HSE06 hybrid DFT predicts that rhombohedral NaNdS2 (space group R-3m) has a calculated E_gap of 3.16 eV.
DFT (PBEsol) gives the (110) surface of orthorhombic WGeSi (space group Cmcm) (12.1-Å-thick slab) (remark: doubtful: it includes the strain energy of another functional's geometry) a surface energy σ of 2.18 J m-2.
r2SCAN meta-GGA gives monoclinic Hf2TiVO8 (space group Cm) a mean atomic volume of 13.1 Å3/atom.
r2SCAN meta-GGA gives a sheet of As4Se5S an E_vac − E_VBM of 5.81 eV.